First-principles data

HSE06 gives a Sn dopant on an As site in Al$_{8}$SbAs$_{7}$ (#216) (an ordered alloy, on the 24g site with 4 Al neighbours at a mean 2.47 Å) (remark: not checked against measurements) a (+1/0) donor level above the valence band of 0.28 eV, a (+1/0) donor level below the conduction band of 1.38 eV, a (0/-1) acceptor level above the valence band of 0.76 eV and a (0/-1) acceptor level below the conduction band of 0.91 eV.